According to SevenNet-0 (machine-learned potential), Fe4 Mg1 Sn6 (space group I-42m, no. 121) (remark: without LO-TO splitting) has a maximum zone-center phonon frequency (no LO-TO splitting) of 304 cm^-1. According to SevenNet-0 (machine-learned potential), AgGa4Al3 (space group C2/m) (remark: doubtful: it relaxed to a cell whose proportions differ from the given one's by over 8%; without LO-TO splitting) has a maximum zone-center phonon frequency (no LO-TO splitting) of 259 cm^-1. At the r²SCAN level, Al3 Cu2 Sr4 (space group C2/m, no. 12) (remark: without LO-TO splitting) shows a maximum zone-center phonon frequency (no LO-TO splitting) of 306 cm^-1. According to MACE-MPA-0 (machine-learned potential), RuPdP (space group F-43m) (remark: without LO-TO splitting) has a maximum zone-center phonon frequency (no LO-TO splitting) of 287 cm^-1. At the PBEsol level, Nb6 Pd1 Ta5 (space group Immm, no. 71) (remark: without LO-TO splitting) shows a maximum zone-center phonon frequency (no LO-TO splitting) of 214 cm^-1. According to PET-OMat-S (machine-learned potential), MnPd3Ga2 (space group P4/mmm) (remark: without LO-TO splitting) has a maximum zone-center phonon frequency (no LO-TO splitting) of 208 cm^-1. At the PBEsol level, HfNb2P (space group Cmcm) (remark: without LO-TO splitting) shows a maximum zone-center phonon frequency (no LO-TO splitting) of 405 cm^-1. According to PET-OMat-S (machine-learned potential), CaPtGe (space group P-62m) (remark: without LO-TO splitting) has a maximum zone-center phonon frequency (no LO-TO splitting) of 243 cm^-1.